Computed values

Calculations on the band of the antisymmetric Hf-O stretch of OH bonded to two Hf (mixed with the bend of OH bonded to two Hf; one mode per cell) at the reacting site after the step O-H* + (O)2HfCl2* → (O)3HfCl* + HCl (earlier: HfCl4 binds at O-H and loses Cl as HCl, then the grafted group loses Cl as HCl to another O-H; one surface proton had also moved) on (001) facet of monoclinic HfO2 hydroxylated to 7.6 bridging OH sites per nm² (in-plane cell area of 1.1 nm²) with r2SCAN+rVV10 (remark: not checked against measurements; the product may have lower forms; less sure, as it couples to atoms that were held) yield a per-cell infrared absorption intensity for light polarized normal to the surface of 6.3 km/mol.

With r2SCAN+rVV10, we obtain for the reaction HCl(g) → HCl(surface, split or whole) on initially clean GaAs(110) with 2.2 adsorbed HCl molecules per nm² (surface area of 1.35 nm² per cell) (remark: this method missed its lab check on metals) a coverage-averaged reaction energy, 0 → this coverage of -1.42 eV and an average ΔE of reaction over the coverage range from 0.7 per nm² to the present coverage of -1.48 eV.